{"formula": "gaseous HfF3(NH3)⁻", "case": "singlet, anion of: amminetrifluorohafnium", "xc": "ωB97X-D3(BJ)", "length of the shortest bond between central Hf and ligand F [Å]": 1.956, "maximum centre-to-ligand Hf–F distance [Å]": 1.988, "distance between the hafnium and nitrogen atoms [Å]": 2.387, "smallest angle subtended at hafnium by two bonded fluorine atoms [degrees]": 103, "largest ∠F–Hf–F [degrees]": 154, "smallest F–Hf–N valence angle [degrees]": 77}
{"formula": "gaseous HfF4(py)⁺", "case": "doublet, in loosely held pieces, cation of: tetrafluoro(pyridine)hafnium", "xc": "ωB97X-D3(BJ)", "minimum Hf-F distance [Å]": 1.889, "distance between the hafnium and nitrogen atoms [Å]": 3.762}
{"formula": "gaseous HfF4(thf)⁻", "case": "doublet, anion of: tetrafluoro(tetrahydrofuran)hafnium", "xc": "ωB97X-D3(BJ)", "remark": "the ion is at best metastable", "length of the shortest bond between central Hf and ligand F [Å]": 1.978, "maximum centre-to-ligand Hf–F distance [Å]": 1.993, "distance between the hafnium and oxygen atoms [Å]": 2.553, "smallest angle subtended at hafnium by two bonded fluorine atoms [degrees]": 88, "largest ∠F–Hf–F [degrees]": 168, "smallest F–Hf–O valence angle [degrees]": 79}
{"formula": "gaseous HfF4(PH3)⁻", "case": "doublet, anion of: tetrafluoro(phosphine)hafnium", "xc": "ωB97X-D3(BJ)", "length of the shortest bond between central Hf and ligand F [Å]": 1.970, "maximum centre-to-ligand Hf–F distance [Å]": 1.986, "distance between the hafnium and phosphorus atoms [Å]": 2.675, "smallest angle subtended at hafnium by two bonded fluorine atoms [degrees]": 93, "largest ∠F–Hf–F [degrees]": 163, "smallest F–Hf–P valence angle [degrees]": 83}